Calculated properties

Q: What does MACE-MPA-0 (machine-learned potential) give for Cu3Pt2Y (space group Imm2)?
A: The heat of formation is -0.56 eV per atom.

Q: What does r2SCAN+D3(BJ) give for K3ZnF6 (space group P-1) (+1.5% biaxial strain in the (001) plane) (remark: doubtful: a missing or small moment may come from starting with too little spin, or none)?
A: The average DOS within approximately ±0.2 eV of the Fermi level is 0.997 states/eV per atom.

Task: estimate the HSE06 result for FH3K4 (space group I4/mmm) (6 GPa).
Answer: computed band gap Eg 4.81 eV

Task: estimate the HISS result for Bi2CaMn2 (space group P-3m1) (remark: not the ground state; without LO-TO splitting).
Answer: highest phonon wavenumber at q = 0 (without LO–TO splitting) 187 cm⁻¹

Task: estimate the PBEsol+DMFT result for MnNi2O6 (space group P-31m).
Answer: highest long-lived on-site d-electron moment in the paramagnetic (PM) phase 2.844 μB and largest instantaneous d-shell moment m_inst 3.075 μB

Experimentally, ZnTiO3 (ilmenite, R-3) has a static permittivity of 19 (ceramic, microwave, 10 GHz).
Q: What does PBEsol give for LN-type zinc metatitanate?
A: The static relative permittivity is 37.3.

Q: What does PBEsol+D3 give for ordered Cd0.25Zn0.75Se0.5S0.25Te0.25 (space group Cm) (remark: doubtful: it includes the strain energy of another functional's geometry)?
A: The heat of formation is -0.55 eV per atom.

Q: What does r2SCAN give for AuClCs4I2 (space group P2/m)?
A: The mean interatomic distance between cesium and its 6 nearest neighbouring atoms is 3.732 Å.